| compound | system | method | distance from the Y atom to its nearest neighbour, C (charge +1) [Å] | displacement of the Y atom from the lattice site (charge +1) [Å] | distance from the Y atom to its nearest neighbour, C (charge 0) [Å] | displacement of the Y atom from the lattice site (charge 0) [Å] | distance from the Y atom to its nearest neighbour, C (charge -1) [Å] | displacement of the Y atom from the lattice site (charge -1) [Å] |
|---|---|---|---|---|---|---|---|---|
| 3C-SiC | Y<sub>Si</sub> | HSE06 | 2.21 | 0.19 | 2.20 | 0.17 | 2.20 | 0.01 |